Simulation summary

Q: What does ωB97M-V/SMD//B3LYP-D4 give for the intermediate in the aqueous cleavage of the Ga-N bond of Ga(OH)2(H2O)-NHGa(OH)2(H2O) (a cluster model of GaN) by HF with H3O⁺ (3 further explicit waters, etchant at 1 mol/L, its parts already together, a path on which the metal first binds the new group; at this point: with the bond whole and a new group other than water on the metal)?
A: The WBI of the Ga–N bond to the leaving group is 0.50 and the Ga-F WBO (newly formed bond) is 0.53.